DFT results

## atomic I adsorbed on Ru(0001) precovered with 5.9 I per nm², 1.02 nm² cell
rev-vdW-DF2 results
shortest I–Ru bond length between adsorbate and surface: 2.66 angstrom